Calculated properties

Compound & Symmetry & Method & Longitudinal sound velocity v_l (polycrystalline) [km s⁻¹] & Aggregate shear-wave velocity V_S [km s⁻¹] & Elastic Debye temperature θ_D [K] \\
\hline
SrTl & Pm-3m & PET-OMAD-S (machine-learned potential) & 2.367 & 1.215 & 126.8 \\